DFT results

[r2SCAN meta-GGA] tetragonal Fe2B, (321)-oriented surface: surface energy = 2.89 J/m2
[r2SCAN meta-GGA] SrNi7Al8 in P6_3/mmc, (0001)-oriented surface, no spin: surface energy = 0.98 J/m2
[r2SCAN meta-GGA] SrCa2SnTe4 in Cm, (130) surface: surface energy = 0.39 J/m2
[r2SCAN meta-GGA] Be2BPN4 in I-4, (100)-oriented surface: surface energy = 4.07 J/m2
[r2SCAN meta-GGA] Na2Sr4(O2)5 in C2/c, (100)-oriented surface: surface energy = 0.35 J/m2
[r2SCAN meta-GGA] LiCuZnTe2 in P-4m2, (112)-oriented surface: surface energy = 0.36 J/m2
[r2SCAN meta-GGA] SrGe in P212121, (102) surface: surface energy = 0.59 J/m2
[r2SCAN meta-GGA] GaSiAsO6 in P312, (10-11)-oriented surface (remark: may be polar): surface energy = 1.29 J/m2